Formula  Case  Theory  Remark  Result
bare Ru(0001)  reaction MoO2Cl2 → MoOCl2* + O* (dissociative adsorption), 1.01 nm² cell  r2SCAN+rVV10  the saddle covers only a later part of the step; the saddle may be that of another motion  transition-state interatomic distance of the Mo–O bond broken in the reaction 3.04 angstrom; lower bound on the imaginary mode frequency at the first-order saddle point 55 cm^-1
reactant-complex minimum on the gas-phase potential energy surface for the addition VOCl3 + NH3 → V(NH2)(OH)Cl3  singlet  ωB97M-V//ωB97X-D3(BJ)  not checked against measurements  298 K enthalpy referenced to the isolated reactants -57.8 kJ mol⁻¹